Simulation summary

According to rSCAN, a free-standing 2D crystal of ordered MoTe1.5S0.5 (remark: doubtful) has a conduction band minimum below the vacuum level of 4.20 eV.
At the r²SCAN+D3(BJ) level, a sheet of Bi4Sb2Te9 (+1% biaxial strain in its plane) (remark: doubtful) shows a conduction band minimum below the vacuum level of 4.41 eV.
According to r²SCAN+rVV10, a free-standing 2D crystal of MoSe2 (strained +1% along both in-plane axes) has a conduction band minimum below the vacuum level of 4.01 eV.
According to DFT (PBE), a free-standing 2D crystal of GaS (strained +1.2% along both in-plane axes) has a conduction band minimum below the vacuum level of 4.18 eV.
According to DFT (LDA), a free-standing 2D crystal of AsSbSeTe2 (remark: doubtful) has a conduction band minimum below the vacuum level of 4.96 eV.
According to hybrid DFT (HSE06), a free-standing 2D crystal of SnSiSSe3 (strained +2.4% along both in-plane axes) (remark: doubtful) has a conduction band minimum below the vacuum level of 5.60 eV.
According to HSEsol, a free-standing 2D crystal of MoSSe (remark: doubtful) has a conduction band minimum below the vacuum level of 4.24 eV.
According to DFT (r2SCAN), a sheet of ZrNCl (-2.4% biaxial strain in its plane) has a conduction band minimum below the vacuum level of 4.07 eV.